(101) face of alpha-cristobalite SiO2 carrying 4.9 hydroxyls per square nanometre as single silanols, O atom (in C4H12NO3Si; bonded to H and O; donating an H bond to O) of the adsorbed product of the step O-SiH2(NEt2)* + O3 → O-SiH(NEt2)(OOOH)* (earlier: SiH2(NEt2)2 binds at O-H and loses NEt2 as HNEt2), adsorption density 0.61 nm⁻² by PBEsol ΔSCF on r2SCAN+rVV10 geometries (remark: its lab check passed, but had no case like this; the product may have lower forms; less sure, as electrons probably drifted into a level that the hole pulls down) → E_B(O 1s) (adsorbate-free surface E_vac = 0, calibrated to one experimental line) 539.76 eV, ΔE_B(O 1s) relative to the substrate line 1.82 eV
hydroxylated monoclinic HfO2(-111), with 2.3 terminal OH and 2.3 bridging OH per nm², surface O atom (bonded to Hf, and to Hf of the adsorbate; accepting an H bond from O; level with the adsorbate-free surface's top heavy atom) beside the adsorbed product of the step O-Hf(NMe2)3* + O → O-Hf(NMe2)2(NMeCH2)* + OH (earlier: Hf(NMe2)4 binds at O-H and loses NMe2 as HNMe2), coverage 0.76 per nm² by r2SCAN ΔSCF on r2SCAN+rVV10 geometries (remark: its lab check passed, but had no case like this; the product may have lower forms) → E_B(O 1s) (adsorbate-free surface E_vac = 0, calibrated to one experimental line) 534.91 eV, ΔE_B(O 1s) relative to the substrate line -0.29 eV, initial-state O 1s chemical shift referenced to the substrate signal -0.30 eV, screening component of the substrate-referenced oxygen 1s binding-energy shift 0.01 eV